Compound, Symmetry, Case, Functional, Remark, Result
hexagonal FeB2, P6/mmm, -, WC, -, DOS within ~0.2 eV of EF 0.775 states/eV per atom; average electron speed at the Fermi level 2.854 10⁵ m/s; spin polarization P close to the Fermi level -56.86 %; largest single-site spin moment (m_max) 0.614 μ_B
orthorhombic NbW3Mo, Fmm2, -, r2SCAN, -, DOS within ~0.2 eV of EF 0.413 states/eV per atom
monoclinic IrNiAg3Pt2, Cm, cell parameters taken from IrNiCu2Ag3, HSE06, doubtful: the cell isn't fully relaxed, DOS within ~0.2 eV of EF 0.367 states/eV per atom; spin polarization P close to the Fermi level -19.45 %; largest single-site spin moment (m_max) 0.963 μ_B
WC, P4/nmm, +1.5% biaxial strain in the (100) plane, LDA, -, DOS within ~0.2 eV of EF 0.488 states/eV per atom; average electron speed at the Fermi level 7.035 10⁵ m/s
hexagonal CeCu3B2, P6/mmm, -, WC, -, DOS within ~0.2 eV of EF 1.026 states/eV per atom
rhombohedral SnHg4Se2Te3, R3m, -, r2SCAN, doubtful, DOS within ~0.2 eV of EF 0.242 states/eV per atom
TaFe6Ga, P4/mmm, +3% uniaxial strain along [001], TM, -, DOS within ~0.2 eV of EF 0.496 states/eV per atom; spin polarization P close to the Fermi level -38.42 %; largest single-site spin moment (m_max) 2.183 μ_B
tetragonal Ru2MoNiAl4, P4mm, -, BLYP+SOC, -, DOS within ~0.2 eV of EF 0.646 states/eV per atom
orthorhombic Ti2Tl3, Fdd2, -, r2SCAN, -, DOS within ~0.2 eV of EF 0.646 states/eV per atom
tetragonal FeCu4S5, I-4, -, BEEF-vdW, -, DOS within ~0.2 eV of EF 0.669 states/eV per atom; spin polarization P close to the Fermi level 39.73 %; largest single-site spin moment (m_max) 2.680 μ_B
trigonal Mo2TiSi2C5, P3m1, -, HSE06, -, DOS within ~0.2 eV of EF 0.346 states/eV per atom
tetragonal AgInSn5, P4/mmm, -, LDA, -, DOS within ~0.2 eV of EF 0.521 states/eV per atom
HfRh4Cu2Si, P4/mmm, -, PBEsol, -, DOS within ~0.2 eV of EF 0.574 states/eV per atom; modulus of rigidity (Hill average) 76.63 GPa; E_VRH 206.7 GPa; elastic stiffness constant C11 334.1 GPa; elastic stiffness constant C12 135.1 GPa; elastic stiffness constant C13 212.0 GPa
hexagonal PtNi7, P-6m2, -, PBEsol, -, DOS within ~0.2 eV of EF 1.889 states/eV per atom; spin polarization P close to the Fermi level -79.43 %; largest single-site spin moment (m_max) 0.720 μ_B
tetragonal FeCo4Zn5, P4/mmm, -, r²SCAN+rVV10, -, DOS within ~0.2 eV of EF 0.669 states/eV per atom; spin polarization P close to the Fermi level -56.70 %; largest single-site spin moment (m_max) 2.674 μ_B
rhombohedral Au2Pb5, R-3m, pressurized to 1.5 GPa, r²SCAN-L, -, DOS within ~0.2 eV of EF 0.527 states/eV per atom
orthorhombic Mg6Pd2AlGa, Pmm2, uniaxial [010] strain of -1%, LAK, -, DOS within ~0.2 eV of EF 0.338 states/eV per atom
orthorhombic Al5N3PAs, Imm2, -, PBEsol, -, DOS within ~0.2 eV of EF 0.051 states/eV per atom
monoclinic Rh3Ni3Cu, Cm, -, r2SCAN, -, DOS within ~0.2 eV of EF 0.983 states/eV per atom; spin polarization P close to the Fermi level -47.27 %; largest single-site spin moment (m_max) 0.956 μ_B
monoclinic CoRuP2, P21/m, -, r2SCAN, -, DOS within ~0.2 eV of EF 0.300 states/eV per atom
orthorhombic IrBiTe, Pmn21, -, PBEsol, -, DOS within ~0.2 eV of EF 0.183 states/eV per atom; modulus of rigidity (Hill average) 59.30 GPa; E_VRH 152.2 GPa; VRH Poisson's ratio 0.283; polycrystalline longitudinal elastic wave velocity vl 4.023 km/s; vt (polycrystal) 2.212 km/s
Mn4HgGaC2, P-6m2, -, PBEsol+SOC, -, DOS within ~0.2 eV of EF 0.567 states/eV per atom; largest single-site spin moment (m_max) 2.348 μ_B; magnitude of the largest atomic orbital magnetic moment 0.019 μ_B
tetragonal WRu5Si4, P4/mmm, -, MS-B86bl, doubtful, DOS within ~0.2 eV of EF 0.240 states/eV per atom
tetragonal Zr4RuRh, P4/mmm, -, MS-B86bl, -, DOS within ~0.2 eV of EF 0.778 states/eV per atom